First-principles data

Within r2SCAN+rVV10, AlMe3 adsorbed on AlN(10-10), with one OH on each top Al and one H on each top N (molecular adsorption, coverage 1.08 nm⁻²) (remark: the surface is metastable, as it has a lower form) is found to have a shortest bond from adsorbate Al to surface O of 1.91 Å and a largest change in Al-C bond length on adsorption of 0.053 Å. Within r2SCAN+rVV10, AlMe2Cl adsorbed on hydroxylated α-Al2O3(0001), with 15.3 bridging OH per nm² (molecular adsorption, coverage 0.73 nm⁻²) is found to have a shortest bond from adsorbate Al to surface O of 1.90 Å, a shortest hydrogen bond (O-H···Cl, from the surface's H to the acceptor) of 2.23 Å, a largest change in Al-Cl bond length on adsorption of 0.119 Å and a largest change in Al-C bond length on adsorption of 0.040 Å.